First-principles data

formula	space group	system	experiment	theory	remark	result
Cu2ZnGaTe4	Ama2, No. 40	-	-	DFT (LDA)	-	theoretical energy gap 0.00 eV
InHSe	P-1, No. 2	-	-	vdW-DF-C09	-	formation energy per atom -0.33 eV/atom
HfAuSi2	P4/nmm	-	-	hybrid DFT (HSE06)	doubtful: the k-mesh, or the interpolation on it, may be too coarse	electronic density of states near the Fermi level (within about 0.2 eV) 0.367 states/eV per atom
Mn4ZnGaC2	P-6m2	-	-	DFT (r2SCAN)	-	electronic density of states near the Fermi level (within about 0.2 eV) 0.356 states/eV per atom; spin polarisation of the electronic states near the Fermi level -27.43 %; highest spin magnetic moment among all atomic sites 2.722 μB
KBaSb	F-43m, No. 216	-	-	DFT (r2SCAN)	doubtful	effective mass of electrons 0.25 m_e
Fe5Sn2Si	Cmmm, No. 65	-	-	DFT-PBEsol	not the ground state	mean atomic volume 12.5 Å^3/atom
Sc5Co4Pb	P4/mmm, No. 123	-	-	PBEsol+DMFT	-	theoretical energy gap 0.00 eV
Cs5CoSO2	P4/mmm, No. 123	-	-	PBEsol+SOC	-	highest spin magnetic moment among all atomic sites 1.714 μB; max. abs. orbital moment on a single atom 0.028 μB
Hf3Zr2In3	Immm, No. 71	with the lattice vectors of Hf3Ti2In3	-	DFT (r2SCAN)	-	average nearest-neighbor distance ⟨d_NN⟩ 2.997 angstrom; ⟨d⟩ from the Zr site to its 12 NNs 3.079 angstrom
In2PbMgCl6	R-3, No. 148	-	-	HSE06+BSE	-	589 nm refractive index with excitonic contributions included 2.282
Ca4Hf3O10	I4/mmm, No. 139	-	-	DFT-PBEsol	-	theoretical energy gap 3.46 eV
Hf3Co2Cu2	I4/mmm, No. 139	3 GPa	-	rSCAN	-	magnetic moment 0.26 μB per atom
Rb2TiCl5	P4/mmm, No. 123	-	-	DFT (r2SCAN)	-	theoretical energy gap 0.00 eV
Ga4AlAsBi4	Imm2	-	-	PET-OMat-S (machine-learned potential)	-	bulk modulus B_0 38 GPa
Ag5Ge	R32	-	-	MACE-MPA-0 (machine-learned potential)	-	formation energy per atom 0.06 eV/atom
Ag2ZnSiS4	I-4	-3% biaxial strain in the (001) plane	-	SevenNet-l3i5 (machine-learned potential)	-	strain energy 7.584 meV/atom; average in-plane stress (tensile positive) -1.928 GPa
Al2IrCrO8	Cmmm	on the lattice of Sc2IrCrO8	-	hybrid DFT (HSE06)	-	magnetic moment 0.25 μB per atom
orthorhombic BaTiO3	-	under +3% shear between [010] and [100]	-	hybrid DFT (HSE06)	doubtful	m_h* (harmonic average over directions) 1.390 m_e
CuBiS2	R-3m	-	CuBiS2 (Pnma): band gap 1.65 eV (approximate value)	hybrid DFT (HSE06)	-	theoretical energy gap 1.07 eV
In4NSb3	I222	at 8 GPa	-	DFT (r2SCAN)	-	mean atomic volume 21.7 Å^3/atom
FePdCu2	I-4m2, No. 119	ferromagnetic alignment	-	N12	-	magnetic moment 0.76 μB per atom
Sc2Hf2Pd9Pt3	I4/mmm, No. 139	-	-	WC	-	electronic density of states near the Fermi level (within about 0.4 eV) 0.482 states/eV per atom
Cu4Si	I4/m, No. 87	[110] axis strained uniaxially by +1%	-	HSE12	-	theoretical energy gap 0.00 eV
RhPt8	I4/mmm, No. 139	[001] axis strained uniaxially by +0.75%	-	DFT (r2SCAN)	-	mean atomic volume 15.1 Å^3/atom
TaNbNiAl5	Pmm2	-	-	DFT (r2SCAN)	-	mean atomic volume 15.2 Å^3/atom
SnGeSeTe	R3m, No. 160	(10-10)-plane biaxial strain: +1%	-	MACE-MPA-0 (machine-learned potential)	-	mean atomic volume 28.9 Å^3/atom
Mn4SnC2As	P-6m2, No. 187	-	-	vdW-DF2	not the ground state	formation energy per atom 0.09 eV/atom
Mo4Cr3WMn4Al4	P-43m, No. 215	-	-	TM	-	magnetic moment 0.51 μB per atom
Sc4Co2PdZn	R-3m, No. 166	spins antiparallel between neighbouring (0001) planes	-	DFT (r2SCAN)	-	electronic density of states near the Fermi level (within about 0.4 eV) 0.635 states/eV per atom; highest spin magnetic moment among all atomic sites 1.250 μB
B2 PdAl	-	[111] axis strained uniaxially by -1%	-	DFT (r2SCAN)	-	electronic density of states near the Fermi level (within about 0.2 eV) 0.298 states/eV per atom; mean Fermi speed 11.01 10⁵ m/s; strain energy 1.124 meV/atom; applied uniaxial stress (σ > 0 for tension) -2.587 GPa
Ca5PdAg4	P4/mmm, No. 123	[100] axis strained uniaxially by -0.5%	-	r²SCAN+SOC	-	electronic density of states near the Fermi level (within about 0.2 eV) 0.578 states/eV per atom; strain energy 0.034 meV/atom; applied uniaxial stress (σ > 0 for tension) -0.221 GPa
Bi4Sb3Se	Pm, No. 6	-	-	DFT (LDA)	-	electronic density of states near the Fermi level (within about 0.2 eV) 0.504 states/eV per atom